First-principles data

| formula | space group | method | net spin moment [μ_B/atom] |
|---|---|---|---|
| YMn3B2 | P6/mmm | DFT (PBE) | 0.84 |
| CeHfGeH | P4/nmm | DFT (PBE) | 0.00 |